Calculations on a Zn atom (neighbours O at 1.91, 1.94 and 2.04 Å; nearest metal Ga at 3.01 Å; 1.86 Å from the defect) at an O vacancy (charge +1; the missing O was bonded to 1 In, 1 Ga and 1 Zn; nearest metals Ga at 1.8 Å, Zn at 1.9 Å, In at 2.4 Å, Zn at 3.3 Å and Zn at 3.4 Å) in amorphous In-Ga-Zn oxide (In:Ga:Zn = 2:1:2) with HSE06 on r²SCAN geometries (remark: not checked against measurements; a learned potential made the glass; the isotropic part lacks core polarization; this form is never the stable one in HSE06) yield an isotropic part of the ⁶⁷Zn hyperfine interaction of 194 MHz, a smallest-magnitude ⁶⁷Zn A-tensor principal component of 183 MHz, a zinc-67 principal hyperfine parameter A of intermediate magnitude of 185 MHz and a ⁶⁷Zn HFC tensor principal value of greatest magnitude of 212 MHz. With HSE06 on r²SCAN+rVV10 geometries, we obtain for polar o-HfO2 co-doped on the cation sublattice with Gd (12.5%) and Ta (12.5%) (fully relaxed, one Hf24Gd4Ta4O64 SQS, lowest unconstrained polarization switching pathway found for 32 f.u.) (remark: not checked against measurements) a ferroelectric switching energy barrier of 22.8 meV per formula unit. With DD-PBE0 on HSE06 geometries, we obtain for interstitial H in θ-Al2O3 (space group C2/m) (charge 0, spin 1/2, about Cs symmetry, nucleus: H with 1 O at 1.52 Å, part of the defect and with the most spin) (remark: this charge is never the stable one) an A_iso(¹H) of 968 MHz, a ¹H anisotropic hyperfine constant b (A∥ = a + 2b) of 8.08 MHz and a spin density integrated over the atom's Voronoi cell of 0.548 electrons. With PBE0-D3(BJ)/SMD//B3LYP-D4, we obtain for the aqueous cleavage of the Si-N bond of Si(SiH3)(NH2)2-NHSiH3 (a cluster model of silicon-rich nitride) by water (microsolvated by 3 additional waters, in pure water, associative channel) (remark: this method missed its lab check) a Gibbs free energy of association of the separated reactants into the reactant complex at 25 °C of 7.8 kJ mol⁻¹, a free energy of the Si–O bond-forming transition state TS1 relative to the isolated reactants at 25 °C of 67.4 kJ mol⁻¹, a G(first intermediate, adduct) − G(separated reactants) at 25 °C of -10.2 kJ mol⁻¹, a free energy of the hydrogen-transfer transition state TS2 with respect to the isolated reactants at 25 °C of 26.0 kJ mol⁻¹, a G_rel of intermediate 2 (adduct, 25 °C, reference: reactants at infinite separation) of 26.6 kJ mol⁻¹ and a ΔG(separated reactants → adduct IM3) at 25 °C of 8.3 kJ mol⁻¹. Calculations on an oxygen monovacancy neighboring a zirconium-for-silicon substitution in quartz (SiO2) (space group P3221) (q = -1, S = 1/2, approximately C1 symmetry) with r²SCAN on HSE06 geometries yield a N↑ − N↓ summed over all O atoms of 0.24 electrons, a N↑ − N↓ summed over all Si atoms of 0.14 electrons and a N↑ − N↓ summed over all Zr atoms of 0.62 electrons. With CCSD(T)//ωB97X-D3(BJ), we obtain for B⁻ formation from gas-phase BN by electron attachment with loss of atomic N (parent molecule: boron mononitride) (remark: not checked against measurements) a thermodynamic threshold energy at 0 K of 4.07 eV. With r2SCAN meta-GGA, we obtain for [100](010) slip in tetragonal MoSi2 (space group I4/mmm) (glide plane in the 1.60 Å interlayer gap) (remark: not checked against measurements) a γus (normal and lateral relaxation) of 2193 mJ/m² and a fractional slip displacement at the energy maximum, with lateral as well as normal relaxation of 0.5. With r²SCAN ΔSCF on r²SCAN+rVV10 geometries, we obtain for a surface Mo atom (bonded to H and 10 Mo, and to Si of the adsorbate; 0.1 Å above the adsorbate-free surface's top heavy atom; one of 2 alike) beside intact adsorbed SiH3(NiPr2) on bare Mo(110) (coverage 0.89 per nm²) (remark: its lab check passed, but had no case like this; at best metastable, as a reacted form is lower) an EB(Mo 3d5/2) (EF = 0, calibrated to one experimental line) of 227.64 eV, a XPS chemical shift of Mo 3d5/2 from the substrate component of -0.26 eV, an initial-state part of BE(Mo 3d5/2) − BE(substrate Mo 3d5/2) of -0.21 eV and a Mo 3d5/2 final-state shift vs. the substrate line of -0.05 eV. Calculations on the decomposition of adsorbed SiI to I and Si adatoms over nickel-terminated delta-Ni2Si(100) (lattice constants ordered b < a < c) with optB88-vdW//rev-vdW-DF2 (remark: not checked against measurements; a bond is so stretched that an adsorbate may be little more than its pieces; the surface itself rearranges) yield a surface reaction energy ΔE, each adsorbate in its own cell of -0.55 eV. With r²SCAN-D4//ωB97X-D3(BJ), we obtain for an intermediate of the gas-phase ligand exchange MoO2Cl2 + BH3 → MoH(O)2Cl + BH2Cl (singlet, with both the old and the new bonds) (remark: not checked against measurements) a 298 K enthalpy referenced to the isolated reactants of -51.0 kJ mol⁻¹. With HSE06 (partly with r²SCAN force constants) + T-matrix and Boltzmann transport, we obtain for a zinc substitutional in Si (defect charge -2, concentration 1e20 cm⁻³, carrier-phonon scattering not included) (remark: the same calculation in r2SCAN missed its lab check on dopants that give free carriers) a lattice thermal conductivity reduction at 300 K of 47 % and a 300 K thermal resistivity rise due to defects of 5.1 m K/kW. Calculations on the band of the symmetric C-H stretch of CH3 bonded to C (one mode per cell) at the reacting site after the step EtSH → SEt* + H* (EtSH dissociates at a bond to H) on clean Co(0001) (simulation cell of 0.8 nm²) with rev-vdW-DF2 (remark: not checked against measurements; the product may have lower forms) yield an out-of-plane IR intensity per cell of 4.6 km/mol. Calculations on a single Ir adatom on free-standing pristine graphene under 4% biaxial tensile strain with RPBE on r²SCAN+rVV10 geometries (remark: the same calculation in r2SCAN+rVV10 missed its lab check) yield a binding energy at the most stable site, relative to the free atom (positive = bound) of 0.95 eV and a saddle-point energy for permeation relative to the free atom of 4.57 eV. With transition-state theory on r²SCAN+rVV10, we obtain for (cyclopentadienyl)tris(dimethylamido)hafnium adsorbed on a full inhibitor layer of trichloro(propyl)silane (bound by Si(nPr)Cl3 → SiC3H7* + 3 Cl*; 1.3 per nm²) on clean W(110) (supercell area of 1.48 nm²) (remark: not checked against measurements; the inhibitors move aside, over an unknown barrier; with estimated vibrations) a log10 of the rate constant for non-dissociative desorption in s⁻¹ at 150 °C of 11.0. Calculations on gaseous Nb(O)H3 (name: trihydridooxoniobium) with ωB97M-V without VV10//ωB97X-D3(BJ) (remark: not checked against measurements) yield an isotropic static electronic polarizability of 7.22 Å³. Calculations on an O atom (neighbours Zn at 1.85 Å (which has 4 O), Zn at 1.86 Å (4 O), In at 2.02 Å (6 O); 3.45 Å from the defect) at an O vacancy (charge +2; the missing O was bonded to 4 Zn; nearest metals Zn at 2.4 Å, Zn at 2.5 Å, Zn at 2.6 Å, Zn at 2.6 Å and Zn at 3.3 Å) in amorphous In-Zn oxide (In:Zn = 1:3) with HSE06 ΔSCF on r²SCAN geometries (remark: not checked against measurements; a learned potential made the glass; includes a lasting rearrangement of the glass; without the cell's charged background, about 0.2 eV higher per unit of positive charge) yield a ΔEB(O 1s) with respect to the pristine-film O average of -0.62 eV. With rev-vdW-DF2, we obtain for CH3CHOH(ad) on a Ru(0001) slab preloaded with 1.9 C5H4Et groups per nm² (A = 1.59 nm²) (remark: this method missed its lab check on clean surfaces; the clean surface's cell may differ in width) a ΔΔE_ads vs. clean surface (positive = weaker binding) of 0.18 eV. With rev-vdW-DF2//r²SCAN+rVV10, we obtain for DMAC (AlMe2Cl) on bare AlN(10-10) (coverage 1.08 per nm², reacted: split into AlCH3Cl (on Al and N) and CH3 (on Al), 1 Al-C bond opened) (remark: not checked against measurements; counts from the monomer, though the vapour can be largely dimers; other products may be lower) a reactive adsorption energy from the gas (negative if exothermic) of -3.50 eV. With DD-PBE0, we obtain for one added water molecule (whole or as two hydroxyls) in amorphous In-Ga-Zn oxide (In:Ga:Zn = 4:1:1) (remark: a learned potential made the glass; not checked against measurements, and a related check on crystals missed) a standard deviation over sites beside voids of the energy as two hydroxyls less that as the whole molecule of 0.35 eV. Calculations on the reaction [C4H10O3P]H* + HfCl4 → [C4H10O3P]HfCl3* + HCl at a full inhibitor layer of butylphosphonic acid (bound by BuPO3H2 + OH* → PC4H10O3* + H2O; 3.3 per nm²) on a-HfO2 slab with 6.7 surface OH per nm² (supercell area of 1.19 nm²) with rev-vdW-DF2//r²SCAN+rVV10 (remark: not checked against measurements; an unconfirmed saddle; one patch of a glass that a learned potential made) yield an ETS − E(separated reactants) of -0.47 eV and a surface reaction barrier starting from the adsorbed state of 0.47 eV. With RPBE, we obtain for interstitial fluorine (F_i) diffusion in C54 TiSi2 (path: the lowest for long-range travel along one line) (remark: a rival form or path lies close; not checked against measurements) a pressure derivative of the migration barrier, dE_m/dP of 0.0 Å³, a ∂Em/∂ε_biax in the (001) plane, tensile strain positive of 22 meV/% and a change in migration barrier per unit tensile strain, uniaxial stress along [100] of 39 meV/%. Calculations on gaseous HfCp(OH)2⁻ (singlet, anion of: (cyclopentadienyl)dihydroxohafnium) with ωB97X-D3(BJ) yield a Hf partial atomic charge (Hirshfeld) of 0.14 e, a Cp ligand charge (Hirshfeld) of -0.43 e and a Hirshfeld partial charge of each hydroxide ligand of -0.35 e. Calculations on wurtzite ZnO, 180° DW, (11-20) wall plane, V_O at the wall (armchair-type inversion boundary, defect charge +2, wall area per defect 116 Å²) with PBEsol on r²SCAN+rVV10 geometries (remark: not checked against measurements; uncorrected for its images' field, which can attract the wall) yield a binding energy between defect and domain wall, Eb > 0 for attraction of 0.171 eV and a defect energy offset between the two domains, magnitude of 0.000 eV. Calculations on the gas-phase dissociative electron attachment e⁻ + Si(NH2)(NMe2) → Si(NH2) + NMe2⁻ with CCSD(T)//ωB97X-D3(BJ) (remark: not checked against measurements) yield a thermodynamic threshold energy at 0 K of 3.28 eV. With LAK on r²SCAN geometries, we obtain for an O atom (bonded to 1 In and 3 Zn; 2.92 Å from the defect) at an O vacancy holding one H (charge +1; as H on metal; the missing O was bonded to 2 In and 2 Zn; nearest metals Zn at 2.0 Å, In at 2.3 Å, Zn at 2.4 Å, In at 2.5 Å and Zn at 2.9 Å) in amorphous In-Ga-Zn oxide (In:Ga:Zn = 5:1:6) (remark: such values missed their lab check; a learned potential made the glass) an electric quadrupole coupling constant C_Q of the O-17 nucleus of 1.46 MHz. Calculations on one additional F atom incorporated in an amorphous TaN matrix (in one cell, at the highest saddle of the easiest endless path, with nearby atoms Ta 2.10, Ta 2.10, Ta 2.20, Ta 2.32 Å away, without zero-point energy) with RPBE on rescaled r²SCAN geometries (remark: not checked against measurements; an unconverged hop may be higher; for H in metallic glasses such barriers are mostly above the measured ones; a learned potential made the glass) yield a per-atom permeation barrier relative to gaseous F2 of -0.31 eV and a diffusion activation energy of 2.59 eV. Calculations on the La_Hf defect in a W(110)/monoclinic HfO2(010)/W(110) capacitor (O excess of 5.6 nm⁻²) (site 2.7 Å from the electrode's outer plane (interface 1), 6 O neighbours, 9.4×10¹³ /cm²) with LAK (remark: one site in one model; not checked against measurements) yield a defect formation energy with EF fixed at the electrode's Fermi level and bulk dhcp La and hcp Hf as reservoirs of 0.96 eV. Calculations on a Ga atom (bonded to 3 C) of intact adsorbed GaMe3 on bare Ir(111) (coverage 0.98 per nm²) with r²SCAN on r²SCAN+rVV10 geometries (remark: at best metastable, as a reacted form is lower) yield a Bader atomic charge q(Ga) in the electronic ground state of 1.25 e. With RPBE, we obtain for the Al vacancy on Li-terminated L12 Al3Li(100) (as-cleaved surface cell kept, top atoms shifted to the lowest minimum found) (remark: the same calculation in r2SCAN missed its lab check on pure metals' adatoms; this form of the face wouldn't be stable in equilibrium) a migration barrier of 0.58 eV. With r²SCAN-D4//ωB97X-D3(BJ), we obtain for CH2FCl → CH2Cl + F (gas phase) (remark: not checked against measurements) a BDE at 0 K of 4.52 eV. Calculations on the gas-phase dissociative electron attachment e⁻ + Ru(allyl)I(CO) → RuI(CO) + allyl⁻ with ωB97M-V//ωB97X-D3(BJ) (remark: not checked against measurements; a ground state's spin is unsure) yield a thermodynamic threshold energy at 0 K of 2.68 eV. With r²SCAN-D4//PBE0-D3(BJ), we obtain for the gas-phase reaction BHI2 → BI2 + H (remark: not checked against measurements) a bond-breaking enthalpy at 298 K of 399.8 kJ mol⁻¹.